Calculated properties

GGA-PBEsol gives the Se_O defect (site 2 of 2) in tetragonal VTa₂O₆ [P4₂/mnm, tetragonal] (1 in every 24 substituted) (remark: not the ground state; doubtful: the moment doesn't fit the electron count, so bands are partly filled on this k-mesh) a theoretical occupied-unoccupied gap of 0.000 eV.